At the CCSD(T)//ωB97X-D3(BJ) level, the gas-phase dissociation AcOnBu → CH3CH2CH2CH2O + CH3CO (parent molecule: butyl acetate) (remark: not checked against measurements) shows a bond dissociation energy at 0 K of 4.27 eV. At the ωB97X-D3(BJ) level, the TaCl5···CH3SH precursor complex on the gas-phase protolysis pathway to Ta(CH3S)Cl4 + HCl (calculated as a singlet) shows a Ta-Cl internuclear distance for the bond broken in going from reactants to products of 2.33 Å, a bond order (Mayer) of the Ta–Cl bond broken on going from reactants to products of 1.10, a H-S internuclear distance for the bond broken in going from reactants to products of 1.34 Å, a bond order (Mayer) of the H–S bond broken on going from reactants to products of 0.94, a Ta–S separation for the bond created by the reaction of 2.70 Å and a Ta-S Mayer bond order (bond formed by the reaction) of 0.51. At the r²SCAN+rVV10 level, TiF4 adsorbed on the clean m-HfO2(-111) surface (molecularly adsorbed at 0.76 per nm²) shows a q_ads (Bader, net) of -0.38 e and a shift in the local vacuum level above the surface upon adsorption of 0.67 eV. At the HISS level, a vacancy of Ti in tetragonal SrTiO3 (I4/mcm) (net spin 1 μB at charge -1 and 0 μB at charge -2, in a metastable form at charge -2) (remark: one charge is never the lowest (negative U); depends on the cell's size; may include a distortion of the host itself; such barriers missed their lab check, and real ones can be far lower) shows a classical barrier to electron trapping by the defect in charge state -1, from configuration-coordinate curves of 0.00 eV, a Marcus barrier for electron capture in charge state -1 of 0.01 eV, a classical hole-capture energy barrier from the crossing of the configuration-coordinate curves, initial charge -2 of 0.11 eV and a Marcus barrier for valence-band hole capture by the -2 charge state of 0.08 eV. According to r2SCAN meta-GGA, Hf solute atom at the Σ9 (114) symmetric tilt grain boundary about the [1-10] axis in body-centred cubic Mo (solute on the Mo site 2.1 Å away from the interface plane, boundary area of 0.84 nm² per solute atom) (remark: this method missed its lab check) has a segregation energy ΔE_seg from a bulk Mo substitutional site (negative if bound) of -0.04 eV. At the PBEsol on r²SCAN geometries level, the recoil ejection of F from the surface of initially bare diamond(100), with symmetric dimers (2×1), then modified (added F: 15.8 per nm²) (kick along the outward normal to the F atom, which has 1 F-C bond to the surface and is outermost, 1.01 nm² cell at 0 K) (remark: the same calculation in r2SCAN missed its lab check on differences between elements' cohesive energies) shows an unrelaxed binding energy of F (cost of removal as a neutral atom, all atoms fixed) of 5.41 eV. According to ωB97X-D3(BJ), the RuH(O)F3 + H2 → RuH2(O)F2 + HF protolysis transition state in the gas phase (singlet-state reaction) has an imaginary-mode wavenumber (magnitude) of 1012 cm⁻¹, a length of the additional Ru-H bond between the two reactants of 1.88 Å, a MBO(Ru–H) for the additional bond between reactants 1 and 2 of 0.22 and a sum of Hirshfeld charges on the atoms of the first reactant of -0.08 e. According to r²SCAN on HSE06 geometries, Ni at an interstitial site (Ni_i) in α-Al2O3 (charge state -1, total spin 1/2, approximate point group C1) (remark: this charge is never the stable one) has a net unpaired spin on all aluminum atoms combined of 0.29 electrons, a net unpaired spin on all nickel atoms combined of 0.20 electrons and a net unpaired spin on all oxygen atoms combined of 0.51 electrons. At the HSE06 on r²SCAN+rVV10 geometries level, HfO2 + 6.25 at.% In (cation basis), orthorhombic Pbca, antipolar, with 1.56% of O sites empty to balance the dopant charge (coherent with the (001) plane of the polar phase at 0% biaxial strain, in its own most stable orientation, one SQS supercell (Hf30In2O63)) (remark: not checked against measurements) shows a calculated bandgap energy (counting any defect levels) of 5.30 eV. According to DFT (PBEsol), the band of the umbrella of CH3 bonded to Si (9 modes per cell) on Si(111) with a full monolayer of CH3 groups in on-top sites (cell area 1.2 nm²) (remark: not checked against measurements) has an integrated IR absorption intensity per cell, polarised along the surface normal of 51 km/mol. At the r2SCAN meta-GGA level, N on Si's site near the interface of SiO2 on Si(001) (model 2) (0.8 angstroms inside the SiO2 (amorphous) from interface 1) (remark: one site in one model; includes a wider rearrangement of the stack; its rebonding leaves an atom further out short of a bond; its depth differs with its charge; the same calculation in HSE06 missed its lab check) shows a +1/-1 CTL with respect to the VBM of Si of 0.65 eV. At the HISS level, a V_O–F complex near the o-Hf0.5Zr0.5O2(100)/a-SiO2 interface (5.7 angstroms inside the SiO2 (amorphous) from interface 1) (remark: one site in one model; shallow levels aren't counted) shows a lowest-formation-energy charge state at the VBM of orthorhombic Hf0.5Zr0.5O2 of 1 e and a stable charge state with the Fermi level at the CBM of orthorhombic Hf0.5Zr0.5O2 of -1 e. At the HSE06 hybrid DFT level, near-interface O interstitial in HfO2/Ge(001) (1.1 Å into the Ge from interface 1, the upper (001) face of Ge against HfO2, bonded to 2 Ge at charge +2, bonded to 1 Ge + 1 Hf at charge -2) (remark: one site in one model; one charge is only metastable; includes a wider rearrangement of the stack; not converged with the cell's size; this method missed its lab check; includes rebonding) shows a vertical charge transition level above the Ge VBM (charge +1 → +2) of -0.20 eV, an E_relax after vertical transition (+1 → +2) of 0.97 eV and a mass-weighted atomic displacement on charge capture or emission, ΔQ (+2/+1) of 19.4 amu^½ Å. At the DFT (PBEsol) level, the band of the bend of OH bonded to Si (mixed with the Si-O stretch of OH bonded to Si; motion of the slab's own bonds; the 3rd highest in wavenumber of 3 such; one mode per cell) at the reacting site before the step B-O-H* + HfCl4 → B-O-HfCl3* + HCl (earlier: BCl3 binds at O-H and loses Cl as HCl, then H2O replaces the grafted group's Cl with OH, releasing HCl (twice)) on alpha-cristobalite SiO2 (101) surface carrying 4.9 × 10¹⁴ single silanols/cm² (cell area 1.6 nm²) (remark: not checked against measurements; rough, from few k-points) shows a total in-plane IR intensity per cell (both components added) of 180 km/mol. At the RPBE level, Co substituting for Al at the Σ9 (221)[1-10] symmetric tilt grain boundary in CsCl-type RuAl (Γ = 1/0.80 atoms/nm²) (remark: not checked against measurements) shows an E_seg,min (from a substitutional site in bulk RuAl, negative if bound) of -0.44 eV. At the r²SCAN-D4/SMD//B3LYP-D4 level, HF-induced cleavage of the In-O bond in the In(OH)2(H2O)-OSn(OH)3 cluster model of an In, Ga, Zn or Sn oxide (e.g. IGZO or ITO), in aqueous solution (1 M etchant, 3 more waters treated explicitly, bond from the metal to the incoming group forms first) (remark: this method missed its lab check; includes the metal's uptake of water; the metal may hold too few waters; forms with a further bridge, which can be much lower, were left out) shows a ΔGRC relative to isolated reactants (T = 25 °C) of -110.0 kJ/mol, a ΔG‡(TS1) relative to separated reactants (In–F formation + 2 H transfers, 25 °C) of -85.8 kJ/mol, a G_rel of the intermediate after coordination of a new non-water ligand to the metal and before bond cleavage (25 °C, reference: separated reactants) of -130.9 kJ/mol and a ΔG‡(TS2) with respect to the separated reactants for In–O bond scission at 25 °C of -86.0 kJ/mol. According to LAK on r²SCAN geometries, an O atom (bonded to 2 Ga and 1 Zn; 3.58 Å from the defect) at an O vacancy (charge 0; the missing O was bonded to 1 Ga and 3 Zn; nearest metals Zn at 1.6 Å, Zn at 1.6 Å, Zn at 1.9 Å, Ga at 2.2 Å and Ga at 3.2 Å) in amorphous Ga-Zn oxide (Ga:Zn = 1:1) (remark: such values missed their lab check; a learned potential made the glass) has a ¹⁷O quadrupole coupling C_Q (eQV_zz/h) of 3.93 MHz. According to r²SCAN ΔSCF on r²SCAN+rVV10 geometries, a C atom (in C5H7O2; bonded to 3 H and C; one of 2 alike) of reacted acetylacetone (enol) (split into C5H7O2 (on Y) and H (on O)) on bixbyite-phase Y2O3(111) after hydroxylation, with 3.1 OH/nm² in bridging positions (adsorption density 0.52 nm⁻²) (remark: its lab check passed, but had no case like this; other products may be lower) has a C 1s core-level binding energy (CLBE, from the surface's pre-adsorption vacuum level, aligned to one measured peak) of 289.54 eV. According to PBE0-D3(BJ)/SMD//B3LYP-D4, WO2(OH)–OWO2OH + H3O⁺(aq) (W–O acid hydrolysis, WO3 cluster model) (no further explicit waters, etchant at 1 mol/L, hydrolysis) (remark: this method missed its lab check; includes the metal's uptake of water; the metal may hold too few waters; with so few waters the separated reactants lie too high, so the etchant seems too reactive; forms with a further bridge, which can be much lower, were left out) has a ΔGRC relative to isolated reactants (T = 25 °C) of -19.7 kJ/mol and a Gibbs free energy change from the separated reactants to the product complex at 25 °C of 17.5 kJ/mol. At the r2SCAN meta-GGA level, F at the Σ7 (321)[-111] symmetric tilt grain boundary in fcc Cu (one solute atom per 0.96 nm²) (remark: not checked against measurements) shows a solute segregation energy at the as-cleaved fracture surface, no redistribution to more stable sites, relative to a substitutional site in bulk Cu (negative means attraction to the surface) of -2.68 eV. At the PBEsol on HSE06 geometries level, a complex of a Na atom occupying a Mg lattice site and a Na atom occupying a Mg lattice site (Na_Mg–Na_Mg) in MgO (charge 0, spin 1, about D2h symmetry, nucleus: Na with 6 O at 2.20 to 2.30 Å, part of the defect, 2.3 Å from the atom with the most spin, mean of 2 alike) (remark: HSE06, which gave the structure, may spread the hole too far; not a gapped ground state in this method) shows a sodium-23 electric quadrupole coupling constant eQV_zz/h of -1.65 MHz and an atomic spin population (Voronoi partitioning) of 0.003 electrons. According to optB86b-vdW, the HfSSe-on-SnS2 bilayer with the HfSSe layer ordered S-Hf-Se upward, in the intermediate stacking midway between AbC AbC and AbC BcA (stacking listed bottom to top, anions in uppercase, layers strained to a common in-plane lattice constant) (remark: not checked against measurements; sensitive to the choice of valence shells) has a ΔE_stack vs. AbC AbC of 22.60 meV per unit cell and a spacing of the atomic planes bounding the van der Waals gap of 3.101 Å. According to r²SCAN on HSE06 geometries, a complex of a Ta atom occupying a Hf lattice site and a F atom occupying an O lattice site (Ta_Hf–F_O) in ordered Hf0.5Zr0.5O2 (Pc, monoclinic) (polar orthorhombic phase, Hf and Zr in alternate (001) planes, charge -1, spin 1/2, on the O site with 2 Hf and 2 Zr at a mean 2.19 Å, about C1 symmetry, nucleus: Zr with 6 O at 1.99 to 2.29 Å and 1 F at 2.33 Å, 3.88 Å from the atom with the most spin) (remark: this charge is never the stable one) has an atomic spin population (Voronoi partitioning) of 0.014 electrons. According to DFT (PBEsol), the band of the C-H stretch of CH3 bonded to N (the 2nd highest in wavenumber of 6 such; 2 modes per cell) at the reacting site after the step Hf(NMe2)4 → Hf(NMe2)3* + NMe2* on bare AlN(10-10) surface with no adsorbates (cell area 0.9 nm²) (remark: the product may have lower forms) has an average interatomic distance in the bonds that stretch of 1.100 Å.